orthorhombic ordered GaP0.8As0.2 (100) surface (space group Imm2, no. 44), film thickness 5.9 Å | PBE | conduction band minimum below the vacuum level: 4.85 eV
In3Ga2As5 (space group Imm2), (100) surface, 4.2 Å film | WC | conduction band minimum below the vacuum level: 3.53 eV
monoclinic ordered SnS1.5Se0.5 (space group Pm, no. 6), atomically thin sheet, number of layers: 2 | r²SCAN+rVV10 (remark: doubtful) | conduction band minimum below the vacuum level: 5.19 eV
orthorhombic CuTaS3 (001) surface (space group Pnma, no. 62), film thickness 5.8 Å | PBEsol | conduction band minimum below the vacuum level: 5.10 eV